When initially unpassivated aluminum (100) surface with fluorine adsorbed to an areal density of 6.3 atoms/nm² (1.27 nm^2 surface supercell) is calculated with r²SCAN+rVV10 (remark: a rebuilt layer, which a real surface needn't reach; from a provisional projection), the mean ICOHP of the intact back bonds to Al before the modification (surface Al bonded to 1 F of the added atoms) is -1.99 eV and the mean ICOHP of the intact back bonds to Al after the modification (surface Al bonded to 1 F of the added atoms) is -2.07 eV.

When initially clean AlN(10-10) with 4.3 adsorbed HBr molecules per nm² (0.93 nm^2 surface supercell) is calculated with r²SCAN+rVV10 (remark: from a provisional projection), the mean ICOHP of the intact back bonds to Al before the modification (surface N bonded to 1 H of the added atoms) is -6.81 eV and the mean ICOHP of the intact back bonds to Al after the modification (surface N bonded to 1 H of the added atoms) is -5.51 eV.

We ran r²SCAN+rVV10 on initially clean amorphous Al2O3 after adsorption of 7.2 HCl/nm² (1.11 nm^2 surface supercell) (remark: a rebuilt layer, which a real surface needn't reach; from a provisional projection; one patch of a glass that a learned potential made) and found that its mean ICOHP of the intact back bonds to Al before the modification (surface O bonded to 1 H of the added atoms) is -6.70 eV and its mean ICOHP of the intact back bonds to Al after the modification (surface O bonded to 1 H of the added atoms) is -5.41 eV.